DFT results

* Cu2GaPSe4 in I-42m, No. 121: GGA-PBEsol (remark: without LO-TO splitting) highest zone-center phonon 239 cm⁻¹
* Cs2ThSnS4 in P2/m, No. 10: vdW-DF-cx electron effective mass 0.68 electron masses
* K2TlAsF6 in R3, No. 146: DFT-LDA volume 17.3 Å³ per atom
* Nb2Fe3Sn2 in R3m, No. 160, lattice parameters set to Nb2Ru3Sn2 values: GGA-PBEsol lowest optical phonon at the zone centre (negative if imaginary) 109.7 cm⁻¹